- NaAlSe2 (space group C2/c), -0.8% biaxial strain in the (001) plane: HISS calculated band gap 4.07 eV
- Cu₂SiSr (space group P6₃/mmc, No. 194): PET-MAD-S 1.6 (machine-learned potential) (remark: without LO-TO splitting) highest Γ-point phonon frequency 337 1/cm
- AgBiSr (space group P6₃mc, No. 186): LDA (remark: without LO-TO splitting) highest Γ-point phonon frequency 146 1/cm
- Br₄InKRb₂ (space group P2/m, No. 10): r²SCAN ρ_calc 3.438 g/cm3, mean NN distance 3.358 angstrom, lattice parameter along the a axis 8.276 angstrom, b-axis lattice constant 4.794 angstrom, lattice parameter c 8.319 angstrom, conventional unit-cell parameter β 109.4 °
- GaN₂Sc (space group Cm, No. 8): HISS (remark: without LO-TO splitting) highest Γ-point phonon frequency 747 1/cm
- MgPdZn₂ (space group I4/mmm, No. 139): PET-MAD-S 1.6 (machine-learned potential) Voigt–Reuss–Hill shear modulus 28.12 GPa, Young's modulus (Voigt–Reuss–Hill average) 76.60 GPa, elastic constant C11 106.8 GPa, elastic constant C12 100.8 GPa, elastic constant C13 70.49 GPa, elastic constant C33 135.1 GPa
- Ba₂GeSi (space group Amm2, No. 38): PBEsol density of states within about 0.2 eV of the Fermi energy 0.339 states/eV per atom, Voigt–Reuss–Hill shear modulus 18.69 GPa, Young's modulus (Voigt–Reuss–Hill average) 47.52 GPa, directionally averaged bare plasma frequency 1.952 eV, direction-averaged ρλ 52.96 10⁻¹⁶ Ω m², ν (Hill average) 0.272
- Rb2LiOCl (space group P4/mmm): HSE06 calculated band gap 3.32 eV
- O₁₂Sc₂WY₄ (space group P1, No. 1): r²SCAN volume per atom 12.8 Å3/atom
- AuBrO₂Sr₂ (space group R-3m, No. 166): PBEsol compression modulus 52 GPa
- PbPt₂SiTi₂ (space group R3m, No. 160): PBEsol volume per atom 18.5 Å3/atom
- IrLaNaSr₂ (space group P4/mmm, No. 123): revTPSS density of states within about 0.2 eV of the Fermi energy 0.616 states/eV per atom